Simulation summary

formula & space group & case & functional & remark & only stable charge state [e] \\
\hline
zincblende indium(III) antimonide & - & substitutional boron impurity at the indium site (B$_\text{In}$) & r2SCAN+rVV10 with HSE06 band edges & this method missed its lab check & 0.00 \\
rhombohedral Sb2Te3 & R-3m & P on Sb's site & DD-RSH-CAM & this method missed its lab check & 0.00 \\
hexagonal cadmium(II) sulfide & - & substitutional nickel impurity at the cadmium site (Ni$_\text{Cd}$) & DD-RSH-CAM & this method missed its lab check & 0.00 \\
zinc-blende InAs & F-43m & Sc on In's site & r2SCAN+rVV10 with HSE06 band edges & this method missed its lab check & 0.00 \\
elemental silicon-I & - & nickel in an interstitial position (Ni$_\text{i}$) & r2SCAN with HSE06 band edges & a lower state may be missing; a further charge may be stable & 0.00 \\
cubic yttrium(III) oxide & Ia-3, cubic & substitutional scandium impurity at the yttrium site (Sc$_\text{Y}$), Wyckoff 8a site, 6-fold coordinated by O, mean neighbour distance 2.28 Å & r2SCAN with HSE06 band edges & - & 0.00 \\
zincblende aluminium arsenide & - & substitutional gallium impurity at the aluminum site (Ga$_\text{Al}$) & HSE06 & - & 0.00 \\
wurtzite gallium(III) nitride & - & substitutional boron impurity at the gallium site (B$_\text{Ga}$) & r2SCAN with HSE06 band edges & - & 0.00 \\
GeSi3 & P-4m2 & Zr on Ge's site, an ordered alloy & r2SCAN with HSE06 band edges & this method missed its lab check & 0.00 \\
zinc-blende GeSi & F-43m & interstitial O & HSE06 & a further charge may be stable; a lower state may be missing; this method missed its lab check & 0.00 \\
alpha-germanium & - & tin substitutional (Sn$_\text{Ge}$) & HSE06 & this method missed its lab check & 0.00 \\
rhombohedral bismuth(III) telluride & - & Al dopant on a Bi site & DD-RSH-CAM & a further charge may be stable; this method missed its lab check & 0.00 \\
rutile stannic oxide & P4$_{2}$/mnm, tetragonal & substitutional lead impurity at the tin site (Pb$_\text{Sn}$) & r2SCAN with HSE06 band edges & - & 0.00 \\
3R-MoS2 & R3m & Se on S's site, on the 3a site with 3 Mo neighbours at a mean 2.40 Å & HSE06 & - & 0.00 \\
CuAu-ordered Ga$_{0.5}$Al$_{0.5}$As & - & substitutional gadolinium impurity at the gallium site (Gd$_\text{Ga}$), chemically ordered alloy & DD-RSH-CAM & - & 0.00 \\
wurtzite cadmium(II) selenide & - & substitutional magnesium impurity at the cadmium site (Mg$_\text{Cd}$) & DD-RSH-CAM & - & 0.00 \\